Task: estimate the HSE result for schafarzikite-type NiSb2O4.
Answer: phonon MFP at 50% of cumulative κL at 300 K from the HSE06 Boltzmann transport equation 17.8 nm, four-phonon scattering fraction for heat-carrying phonons at 300 K (BTE, HSE06) 19.8 % and increase in lattice thermal conductivity on isotopic purification at 300 K (HSE06) 0.9 %

Task: estimate the HSE result for V2O3 (C2/c).
Answer: phonon MFP at 50% of cumulative κL at 300 K from the HSE06 Boltzmann transport equation 47.4 nm and four-phonon scattering fraction for heat-carrying phonons at 300 K (BTE, HSE06) 2.4 %

Q: What does HSE give for RbV(HPO3)2 (Cmc2_1)?
A: The phonon MFP at 50% of cumulative κL at 300 K from the HSE06 Boltzmann transport equation is 6.9 nm and the four-phonon scattering fraction for heat-carrying phonons at 300 K (BTE, HSE06) is 21.0 %.

Task: estimate the HSE result for Gd3InO6 (R-3).
Answer: phonon MFP at 50% of cumulative κL at 300 K from the HSE06 Boltzmann transport equation 109.2 nm and four-phonon scattering fraction for heat-carrying phonons at 300 K (BTE, HSE06) 2.9 %

Q: What does HSE give for pseudobrookite CoTi2O5?
A: The phonon MFP at 50% of cumulative κL at 300 K from the HSE06 Boltzmann transport equation is 57.8 nm and the four-phonon scattering fraction for heat-carrying phonons at 300 K (BTE, HSE06) is 8.7 %.

Task: estimate the HSE result for MoO(PO4) (Cc).
Answer: phonon MFP at 50% of cumulative κL at 300 K from the HSE06 Boltzmann transport equation 28.8 nm and four-phonon scattering fraction for heat-carrying phonons at 300 K (BTE, HSE06) 19.5 %

Q: What does HSE give for triclinic NiV2O6?
A: The phonon MFP at 50% of cumulative κL at 300 K from the HSE06 Boltzmann transport equation is 24.4 nm and the four-phonon scattering fraction for heat-carrying phonons at 300 K (BTE, HSE06) is 7.9 %.

Task: estimate the HSE result for CuMgO2 (Cmme).
Answer: phonon MFP at 50% of cumulative κL at 300 K from the HSE06 Boltzmann transport equation 48.0 nm, four-phonon scattering fraction for heat-carrying phonons at 300 K (BTE, HSE06) 8.5 % and increase in lattice thermal conductivity on isotopic purification at 300 K (HSE06) 2.7 %